DFT results

MnTl2Cl2Br4 (101) surface (#139), 22.8-Å-thick slab by HSE06 => ionization potential (IP) 7.24 eV
AlGaNP (110) surface (#26), 12.1-Å-thick slab by r2SCAN => ionization potential (IP) 5.43 eV
SnO (#29), nanosheet, 1L by EV93 => ionization potential (IP) 4.92 eV; vs measured: SnO (P4/nmm): ionisation energy 4.65 eV (film, p-type, measured in air, photoelectron spectroscopy in air)
Li2KSb, film with its surfaces parallel to the (010) planes, around 14 Å in thickness, indices relative to the ordered structure's axes, outermost Li exchanged for Ag by r2SCAN => ionization potential (IP) 3.63 eV
Cd4HgSeTe4 (Cm), (010) surface, 9.1 Å film by PBEsol => ionization potential (IP) 5.25 eV
Mg2C3 (100) surface (#58), 15.8-Å-thick slab by HSE12s => ionization potential (IP) 5.19 eV
TlI3 (Pnma), (001) surface, 14.4 Å film by HSE06 => ionization potential (IP) 6.79 eV
lithium niobate-type TiMgO3 (11-20) surface, 7.6-Å-thick slab by HSE06 => ionization potential (IP) 8.02 eV
Al3In2N5 (100) surface (#5), 14.6-Å-thick slab by r2SCAN => ionization potential (IP) 4.11 eV
VNaCs2O4 (010) surface (#11), 6.1-Å-thick slab by r2SCAN+D3(BJ) => ionization potential (IP) 4.85 eV
AgScTe2O8 (010) surface (#65), 10.7-Å-thick slab by HSEsol => ionization potential (IP) 6.72 eV
HfSn2S2Se4, sheet by r2SCAN+D3(BJ) => ionization potential (IP) 6.21 eV
Tl2O (#166), nanosheet, N = 4 layers by rev-vdW-DF2 => ionization potential (IP) 4.85 eV
AgBr, (110) film, about 14 Å thick, with Na for the outermost Ag by HSEsol => ionization potential (IP) 5.45 eV
K3H2F (Immm), (100) surface, 7.7 Å film by PBEsol => ionization potential (IP) 3.47 eV
Sr2ZrTiO6 (I4/m), (100) surface, 5.6 Å film by PBEsol => ionization potential (IP) 5.44 eV